Simulation summary

Crystal; Space group; Theory; Remark; Result
Y₂Ru₂Sn; C2/c, monoclinic; r2SCAN; -; single-crystal elastic constant C46 6.9 GPa
Sc2P3N7; P-421m; HSE06; -; calculated energy gap 4.19 eV
C₈H₈Cl₂N₄Pd; P1̄, triclinic; r2SCAN+rVV10; -; "electron mass 16° off the [11̄0] direction 1.9 mₑ; electron mass 4° off the [011] direction 2.9 mₑ; electron mass 16° off the [111̄] direction 5.7 mₑ"
VMo2Rh9; P4/mmm; r2SCAN; -; DOS at EF 0.68 per eV per atom
Au₅Zn; Cmmm, orthorhombic; r2SCAN; -; "shortest Au–Zn distance 2.77 angstrom; shortest Au–Au bond length 2.84 angstrom"
Ba₂CuAu₆Sn; C2/m, monoclinic; r2SCAN; -; "C_abs/V of a small sphere in water (400–700 nm) 27 μm²/μm³; C_abs/V of a small sphere in water (700–1350 nm) 6.1 μm²/μm³"
Ba₄YSbO₈; Cmmm, orthorhombic; r2SCAN; -; "hole eff. mass (b direction) 2.5 mₑ; hole effective mass along [100] 14 mₑ; mh* along c 16 mₑ"
Rb₂CuCoCl₆; C2/m, monoclinic; r2SCAN+U; -; formation energy from the elements -1.45 eV/atom
Sr3Ir2Zn3; Cmcm; r2SCAN; -; DOS at EF 0.31 per eV per atom
Ba2MgGa2P4; C2/m; r2SCAN; -; formation energy from the elements -0.89 eV/atom
CaIrZnIn; C2/m; r2SCAN; -; formation energy from the elements -0.46 eV/atom
C9H4Cl3IO; P-1; r2SCAN+rVV10; -; "single-crystal elastic constant C45 1.2 GPa; single-crystal elastic constant C46 -3.6 GPa; single-crystal elastic constant C56 -0.8 GPa"
Nb₆Mo₅Fe; Immm, orthorhombic; r2SCAN; -; "single-crystal elastic constant C44 56.7 GPa; single-crystal elastic constant C55 119 GPa; single-crystal elastic constant C66 53.2 GPa"
RbCaSbBr6; P312; r2SCAN+rVV10; -; "Rb-site Vzz -0.38 ×10²¹ V/m²; Rb-site field-gradient asymmetry parameter 0.00; size of the Rb NMR quadrupolar coupling CQ 1.21 MHz; maximum rubidium nuclear quadrupole resonance (NQR) frequency 0.606 MHz; Ca-site Vzz 0.176 ×10²¹ V/m²; Ca-site field-gradient asymmetry parameter 0.00"
SrMgSn; P6₃mc, hexagonal; r2SCAN; -; formation energy from the elements -0.62 eV/atom
BaBi₂Se₄; Cmcm, orthorhombic; r2SCAN shifted to the HSE06 gap + SOC; -; "zero-frequency electronic refractive index 3.89; optical dielectric constant 15.1; real refractive index (589 nm) 4.38; optical anisotropy Δn in the long-wavelength limit 0.354; Δn at 589 nm 0.415; threshold energy for direct absorption of 1 per micrometer 0.66 eV"
RbBe₂F₅; C2, monoclinic; r2SCAN; -; "average QTAIM atomic volume of Rb 26.6 Å³; average QTAIM atomic volume of Be 1.3 Å³; average QTAIM atomic volume of F 16.5 Å³"
DyAgSn; P6₃mc, hexagonal; r2SCAN; metallic, and in good metals electrons carry most of the heat; "Pugh's ductility index (B/G) 1.72; longitudinal speed of sound 3.93 km/s; shear-wave speed cs 2.25 km/s; average sound velocity 2.50 km/s; Debye temperature (ΘD) 259 K; glass limit of κ_lat 0.57 W m-1 K-1"
Fr2KRhF6; Fm-3m; r2SCAN shifted to the HSE06 gap; -; "zero-frequency electronic refractive index 1.59; optical dielectric constant 2.54; real refractive index (589 nm) 1.61; νd 70; threshold energy for direct absorption of 1 per micrometer 7.65 eV; calculated absorption onset energy minus bandgap 3.04 eV"
ordered ScTe₀.₅Se₀.₃₇₅S₀.₁₂₅; R3̄m, rhombohedral; r2SCAN; -; formation energy from the elements -1.59 eV/atom
LaPd2; P6/mmm; r2SCAN; -; "average QTAIM atomic volume of La 21.6 Å³; average QTAIM atomic volume of Pd 23.0 Å³"
Y2Ni3CuP4; P-4m2; r2SCAN; -; "per-atom electron population of the occupied Y(4d) states 2.3; per-atom electron population of the occupied Ni(3d) states 8.8; occupied Ni 3d band centre relative to EF -2.77 eV; per-atom electron population of the occupied Cu(3d) states 9.7; occupied Cu 3d band centre relative to EF -3.98 eV; per-atom electron population of the occupied P(3p) states 3.8"
K2Li2USe4; C2/m; r2SCAN+rVV10; -; "K-site Vzz -0.53 ×10²¹ V/m²; K-site field-gradient asymmetry parameter 0.22; size of the K NMR quadrupolar coupling CQ 0.774 MHz; maximum potassium nuclear quadrupole resonance (NQR) frequency 0.390 MHz; Li-site Vzz -0.029 ×10²¹ V/m²; Li-site field-gradient asymmetry parameter 0.26"
AgScF₄; P2₁/c, monoclinic; r2SCAN; -; CBM effective mass 0.65 mₑ